1. BaYZn3Ag (space group Cc): DFT (r2SCAN) electronic DOS in a window of about ±0.4 eV centered on the Fermi energy 0.686 states/eV per atom, highest Γ-point phonon frequency of the simulation cell 174.8 1/cm, formation energy referenced to the Immm phases of BaYZn4 and BaYAg4 3.557 meV atom⁻¹
2. SnSi3 (space group Pmmn): MS-B86bl E_form 0.1 eV per atom
3. PbWO3 (space group Pm-3m): LDA (VWN) computed band-gap energy 0.0 eV
4. Ba2Sr2AsSbBr2 (space group P2/m): hybrid DFT (HSE06) E_form -1.7 eV per atom